According to r2SCAN, C_N (site 3 of 8) in ordered In₀.₅Al₀.₅N (space group Pm) (substitution level 1/16) has an a of 7.824 Å, a lattice parameter b of 3.321 Å, a cell parameter along the c axis of 7.988 Å, a doped-site bond distance d_avg, averaged over the 4 nearest neighbours of 2.065 Å and a relative change in volume per atom of 0.894 %.

According to r2SCAN, the (010) surface of Rb2H2Te (space group C2/c) (5.9 Å film) has a computed minimum direct band gap of 2.629 eV.

At the SevenNet-0 (machine-learned potential) level, AgCu₃O₄ (space group Fmmm) shows a cell volume per atom of 12 Å³ per atom.

At the LAK level, the (11-20) face of CrFrSe₂ (space group R-3m) (7.7-Å-thick slab) (remark: doubtful: it includes the strain energy of another functional's geometry) shows a γ_surf of 0.3 J/m².

At the PBEsol level, the (100) surface of URu2Si2 (space group I4/mmm) (6.2 Å film) (remark: not the ground state) shows a workfunction of 4.3 eV.

At the r2SCAN level, a neutral Sn-on-Pd antisite in Sr5Pd2Sn (space group Fmmm) (32-atom cell, from the pure elements) shows a ΔEf of -0.4 eV.

At the LDA level, SrCaIr2In8 (space group Pmm2) shows a cell volume per atom of 22 Å³ per atom.

At the LDA level, VP2S6 (space group R3) shows a largest local magnetic moment (spin contribution) of 1.074 μ_B.

According to MS-PBEl, the (100) face of GaPt₂Zr₂ (space group C2/c) (17.7-Å-thick slab) has a DOS within ~0.2 eV of EF of 0.767 states/eV per atom.

At the PBEsol level, Sr₂PoS (space group P4/mmm) shows a transverse wave speed cT in a polycrystalline solid of 2.162 km/s and a θD from elastic constants of 222.6 K.

According to PBEsol, a thin film exposing the (110) face of CuPt₃ (approximately 10 Å thick, {100} in cubic notation, with nickel replacing the outermost platinum) has a workfunction of 4.8 eV.

At the HSE06 level, the (100) face of FeTi₄ (space group I4/m) (7.1-Å-thick slab) (remark: doubtful: it includes the strain energy of another functional's geometry) shows a γ_surf of 2.6 J/m².